With r2SCAN, we obtain for Mn12Nd (I-4m2, #119) (remark: metallic, and in good metals electrons carry most of the heat) a bulk over shear modulus of 1.13, a longitudinal sound speed of 4.76 km/s, a transverse sound speed of 3.03 km/s, a mean sound speed of 3.33 km/s, a Debye temperature of 391 K and a minimum lattice thermal conductivity of 0.93 W/(m K).